Computed values

The (10-10) surface of ZrNiGe in P63mc (14.1 Å film) was studied in PBEsol, where its E_surf equals 2.43 J/m2.
The (001) surface of K2Ag2GeS4 in Fddd (15.5 Å film) was studied in r2SCAN, where its E_surf equals 0.23 J/m2.